DFT results

Q: What does r²SCAN give for La5Ni2Bi in #140 (remark: elastically unstable)?
A: The mass density is 7.31 g/cm³.

Task: estimate the r²SCAN result for Ti2FeCoIr2In2 in #115.
Answer: mass density 11.3 g/cm³

Q: What does r²SCAN give for Ba4TiIrO8 in #65?
A: The mass density is 7.08 g/cm³.

Q: What does r2SCAN+U give for orthorhombic WO2 in #62?
A: The mass density is 10.94 g/cm³.
Experimentally, WO2 (P21/c) has a density of 11.05 g/cm³.

Task: estimate the r2SCAN+rVV10 result for Zn2InSb2 in P-3m1 (remark: elastically unstable).
Answer: mass density 6.63 g/cm³

Task: estimate the r²SCAN result for Fe7Co in #229.
Answer: mass density 8.09 g/cm³

Task: estimate the r²SCAN result for Ba2LaTaO6 in #148.
Answer: mass density 7.08 g/cm³

Task: estimate the r²SCAN result for Sr2CuGe2O7 in #113.
Answer: mass density 4.60 g/cm³

Task: estimate the r²SCAN result for MgRhF5 in #15.
Answer: mass density 4.11 g/cm³

Q: What does r2SCAN+rVV10 give for NH4VO3 in Pbcm?
A: The mass density is 2.41 g/cm³.
Experiment gives it a density of 2.326 g/cm³ (listed as specific gravity).

Q: What does r2SCAN+U give for La4CoMn3O12 in #2?
A: The mass density is 6.71 g/cm³.

Task: estimate the r2SCAN+rVV10 result for Ga2HfF6 in #164.
Answer: mass density 4.39 g/cm³